Calculated properties

According to r2SCAN+rVV10, the reaction SiMe3(NHSiMe3) → SiMe3* + NHSiMe3* (dissociative adsorption) on bare TiN(100) (1.16 nm² cell) (remark: crowded by its periodic images; its electronic state is in doubt) has a TS bond length of the Si–N bond that is cleaved of 2.59 Å and a lower bound on the imaginary frequency of the transition state of 35 cm-1.